When a pair made of Mg replacing Zr and Ti replacing Zr in monoclinic ZrO2 (charge 0, atom: Ti with 7 O at 1.81 to 2.47 Å, part of the defect) is calculated with r2SCAN ΔSCF (remark: such values missed their lab check, which had only other elements), the Ti 2p core-level binding energy shift relative to substitutional Ti on the Zr site in charge state 0 is -0.20 eV, the initial-state Ti 2p binding-energy shift with respect to the Ti_Zr defect with charge 0 is -0.35 eV and the Ti 2p XPS shift due to final-state effects (referenced to titanium substituting for zirconium in the 0 charge state) is 0.15 eV.
We ran HSE06 ΔSCF on r2SCAN geometries on Ni on Ti's site in anatase TiO2 (space group I41/amd) (charge 0, atom: Ti with 6 O at 1.91 to 2.01 Å, 3.0 Å from the defect) (remark: such values missed their lab check, which had only other elements; metastable, as the same atoms form a lower defect) and found that its Ti 2p core-level binding energy shift from the defect-free crystal is -0.06 eV.
We ran LAK ΔSCF on r2SCAN geometries on a Ti atom (bonded to 6 N at 2.01 to 2.26 Å; bonded to the added N; in the electrode's outer plane) at N on O's site (2.1 Å into the amorphous Al2O3 from the electrode's outer plane) in a stack of TiN(001)/a-Al2O3/TiN(001) MIM structure (remark: atoms' shifts narrowly missed their lab check; one small model of the interface; the stack has a lower, rebuilt form) and found that its ΔE_B(Ti 2p) relative to the same atom in the defect-free system is 0.26 eV.
When a pair made of Al replacing Si and Ti replacing Hf in HfSiO4 (space group I41/amd) (charge -1, atom: Ti with 8 O at 1.89 to 2.29 Å, part of the defect) is calculated with HSE06 ΔSCF on r2SCAN geometries (remark: such values missed their lab check, which had only other elements), the Ti 2p core-level binding energy shift relative to substitutional Ti on the Hf site in charge state 0 is -0.53 eV.
When a Ti atom (bonded to 2 O at 2.01 to 2.12 Å, 3 N at 2.07 to 2.16 Å and 1 Al at 2.88 Å; bonded to the added Al; in the electrode's outer plane that the polarization points towards) at Al on Zr's site (2.8 Å into the orthorhombic Hf0.5Zr0.5O2 from the electrode's outer plane that the polarization points towards) in a stack of TiN(111)/orthorhombic Hf0.5Zr0.5O2/TiN(111) stack is calculated with r2SCAN ΔSCF (remark: atoms' shifts narrowly missed their lab check; one small model of the interface; the stack's own moments are left out), the ΔE_B(Ti 2p) relative to the same atom in the defect-free system is 0.18 eV.
When a Ti atom (bonded to 5 N at 2.06 to 2.15 Å and 1 O at 2.12 Å; bonded to the added O; 2.2 Å into the electrode from the electrode's outer plane) at O on N's site (in the electrode's outer plane) in a stack of amorphous SiO2 between TiN(001) electrodes with 1.7 more O per nm² is calculated with r2SCAN ΔSCF (remark: atoms' shifts narrowly missed their lab check; one small model of the interface), the ΔE_B(Ti 2p) relative to the same atom in the defect-free system is 0.04 eV.
We ran r2SCAN ΔSCF on a pair made of La replacing Zr and Ti replacing Hf in ordered Hf0.5Zr0.5O2 (space group Pc) (polar orthorhombic phase, Hf and Zr in alternate (001) planes, charge -1, atom: Ti with 7 O at 1.85 to 2.42 Å, part of the defect) (remark: such values missed their lab check, which had only other elements) and found that its Ti 2p core-level binding energy shift relative to substitutional Ti on the Hf site in charge state 0 is -0.33 eV, its initial-state Ti 2p binding-energy shift with respect to the Ti_Hf defect with charge 0 is -0.41 eV and its Ti 2p XPS shift due to final-state effects (referenced to titanium substituting for hafnium in the 0 charge state) is 0.08 eV.
We ran r2SCAN ΔSCF on a Ti atom (bonded to 1 O at 1.83 Å, 4 N at 1.95 to 2.23 Å and 1 F at 2.36 Å; bonded to the added F; in the electrode's outer plane) at F on N's site (in the electrode's outer plane) in a stack of TiN(001)/m-ZrO2(010)/TiN(001) stack with 5.5 extra O atoms per nm² (remark: atoms' shifts narrowly missed their lab check; one small model of the interface) and found that its ΔE_B(Ti 2p) relative to the same atom in the defect-free system is -0.23 eV.
We ran r2SCAN ΔSCF on a Ti atom (bonded to 3 N at 2.00 to 2.14 Å and 3 O at 2.03 to 2.17 Å; bonded to the added O; in the electrode's outer plane) at interstitial O (0.9 Å outside the electrode's outer plane) in a stack of TiN(111)/HfO2(001)/TiN(111) heterostructure with HfO2 in the monoclinic phase (remark: atoms' shifts narrowly missed their lab check; one small model of the interface) and found that its ΔE_B(Ti 2p) relative to the same atom in the defect-free system is 0.32 eV.
When a Ti atom (bonded to 1 N at 2.08 Å, 1 O at 2.47 Å and 4 Al at 2.73 to 3.03 Å; bonded to the added N; in the electrode's outer plane) at N on C's site (2.1 Å into the electrode from the electrode's outer plane) in a stack of Ti3AlC(001)/m-HfO2(001)/Ti3AlC(001) MIM structure is calculated with LAK ΔSCF on r2SCAN geometries (remark: atoms' shifts narrowly missed their lab check; one small model of the interface; the stack's own moments are left out), the ΔE_B(Ti 2p) relative to the same atom in the defect-free system is -0.14 eV.